Calculated properties

We ran r²SCAN on an O atom (bonded to 4 In at 2.09 to 2.32 Å) in amorphous In-Ga oxide (In:Ga = 3:1) (defect-free, quenched sample 4) (remark: such values missed their lab check; a learned potential made the glass) and found that its ¹⁷O C_Q is 3.40 MHz and its η_Q is 0.36.
We ran ωB97M-V/SMD//B3LYP-D4 with 12 explicit outer waters plus a DLPNO-CCSD(T) correction found without them on the aqueous equilibrium [TaF6]⁻ + F⁻ ⇌ [TaF7]²⁻ (remark: the same calculation in ωB97M-V/SMD missed its lab check; the method's mean absolute error on like measurements is 2.3 log units) and found that its binding constant expressed as log10 K at 25 °C is 2.7.
When a free-standing (0001) nanofilm (thickness 0.72 nm) of tantalum nitride (P6̄m2, #187) (thickness 5 atomic layers, two Ta-terminated surfaces, plus an ordered top-side N adlayer, areal density 6.7 at./nm²) is calculated with r²SCAN (remark: not checked against measurements; for the clean film: magnetic here, unlike the bulk, perhaps spuriously; for the clean film: not relaxed again in its lowest spin state), the surface binding energy per adsorbed N atom with respect to ½ N₂ (negative if favourable, not ZPE-corrected) is -2.60 eV.
We ran r²SCAN+rVV10 on the etch step (*O)SiF3 + CF2(g) → SiF3-CF2-*O (CF2 inserting into the Si-O back bond; once the site has reacted with 1 HF) on amorphous SiO2 with 4.1 F per nm² (at a site with one Si that starts bonded to F at 1.56, F at 1.57, F at 1.57 and O at 1.61 Å, whose 1.61 Å bond breaks, 1.45 nm² cell) (remark: one patch of a glass that a learned potential made; one site of one small amorphous model; the surface is metastable, as it has a lower form; charges from the smooth valence density) and found that its overall Bader (AIM) charge on the atoms of gas-phase origin at the TS geometry is -0.10 e and its overall Bader (AIM) charge on the atoms of gas-phase origin with the products adsorbed on the surface is -0.12 e.
We ran unimolecular rate theory on r²SCAN-D4//PBE0-D3(BJ) on gaseous Ru(CH2CHCH2)2(cod) (10 Pa in 100 Pa of N2, cod: 1,5-cyclooctadiene) (remark: the same calculation in ωB97M-V missed its lab check on main-group rates; faster routes may be missing) and found that its lg(k_upper / s⁻¹) at 100 °C, one-step unimolecular decomposition, sum over channels is -9.0, its lg(k_upper / s⁻¹) at 200 °C, one-step unimolecular decomposition, sum over channels is -2.5, its lg(k_upper / s⁻¹) at 300 °C, one-step unimolecular decomposition, sum over channels is 1.7, its lg(k_upper / s⁻¹) at 400 °C, one-step unimolecular decomposition, sum over channels is 4.6 and its T at which k_uni,max = 0.01 s⁻¹ (upper bound, all one-step unimolecular decomposition channels) is 210 °C.
When B at the Rh/TiN coincidence phase boundary with (111) planes facing each other and Ti-terminated TiN (preferred interstitial site, one solute in every 1.00 nm², 16:13 surface cells coincident, 13.9° twist, TiN lattice strained by -0.4% and -0.4%) is calculated with r²SCAN (remark: not checked against measurements; an idealized interface, with no sites tried inside the TiN), the E_seg relative to an interstitial site in bulk Rh (negative if bound) is -0.28 eV.
We ran r²SCAN-D4//ωB97X-D3(BJ) on the gas-phase dissociative electron attachment e⁻ + GeCl3(NMe2) → GeCl3 + NMe2⁻ (remark: not checked against measurements) and found that its reaction threshold energy from thermochemistry at 0 K is 2.35 eV.
When Rh(CH2CHCCH2) adsorbed on Rh(211) is calculated with rev-vdW-DF2 (remark: this method missed its lab check), the reaction energy of formation from solid rhodium, gaseous CH₄ and gaseous H₂ is 3.09 eV.